First-principles data

Formula; System; Functional; Remark; log10(r/s⁻¹) per free site from the gas at 1 Torr and 100 °C; log10(r/s⁻¹) per free site from the gas at 1 Torr and 200 °C; log10(r/s⁻¹) per free site from the gas at 1 Torr and 300 °C; log10(r/s⁻¹) per free site from the gas at 1 Torr and 400 °C; log10 of the rate constant (s⁻¹) for reaction from the adsorbed state at 100 °C; log10 of the rate constant (s⁻¹) for reaction from the adsorbed state at 200 °C
(101) face of α-cristobalite (SiO2) bearing 4.9 single silanols (≡Si–OH) per square nanometre; "reaction O-SiH2(SiH3)* + NH3 → O-SiH2(NH2)* + SiH4 (co-reactant's ligand exchange; following O-H* + Si3H8 → O-SiH2(SiH3)* + SiH4; the grafted Si is bonded to one O of the surface), simulation cell of area 1.63 nm²"; transition-state theory on r2SCAN+rVV10; "this method missed its lab check on barriers; a higher saddle may lie on the way"; -10.3; -7.7; -6.1; -4.9; -9.8; -5.3